DFT results

| Formula | Symmetry | System | Method | Remark | Result |
|---|---|---|---|---|---|
| In2NAs | Cm | - | WC | - | density of states within about 0.4 eV of the Fermi energy 0.114 states/eV per atom |
| tetragonal tungstia | P4/nmm | - | LDA | doubtful | mh* (harmonic average over directions) 1.655 m_e |
| Al2TaBiO8 | P2 | - | GGA-PBE | - | calculated minimum vertical band gap 0.965 eV |
| Co4GaGe3 (cobalt gallium germanide) | R3 | +2% equibiaxial strain in (11-20) | GGA-PBEsol | - | calculated band gap Eg 0.00 eV |
| Ru3CoAl6 intermetallic | P3m1 | - | GGA-PBEsol | - | E_f -0.42 eV per atom |
| Pb2AlNbO6 | P4/mmm | - | LDA | - | C13 125.6 GPa; C33 320.5 GPa; C44 109.9 GPa; Poisson's ratio νH in the Hill approximation 0.264; polycrystalline longitudinal sound velocity 6.279 km s⁻¹; transverse elastic wave velocity in the polycrystal 3.553 km s⁻¹ |
| IrCo2Si6 | Immm | - | revPBE | - | density of states within about 0.2 eV of the Fermi energy 0.367 states/eV per atom |
| Au3In3N2P2 | P4mm | - | GGA-PBEsol | - | theoretical density 9.098 g/cm^3; average distance from each atom to its closest neighbor 2.316 Å; length of lattice vector a 4.190 Å; cell parameter along the c axis 10.66 Å; mean first-shell distance at the P site 3.271 Å |